crystal; system; theory; remark; core-level Mo 3d5/2 binding energy (from the Fermi level, calibrated to one measured line) [eV]; core-level Mo 3d5/2 binding-energy shift (relative to the substrate's own line) [eV]; initial-state part of the Mo 3d5/2 shift (relative to the substrate's own line) [eV]; final-state (screening) part of the Mo 3d5/2 shift (relative to the substrate's own line) [eV]
bare Mo(110) surface; "surface Mo atom (bonded to 10 Mo, and to Cl of the adsorbate; level with the adsorbate-free surface's top heavy atom; one of 6 alike) beside reacted InCl3 (split into In (on Mo) and 3 × Cl (on Mo)), surface concentration Γ = 0.89 nm⁻²"; r2SCAN ΔSCF on r2SCAN+rVV10 geometries; "its lab check passed, but had no case like this; other products may be lower"; 227.72; -0.17; -0.01; -0.16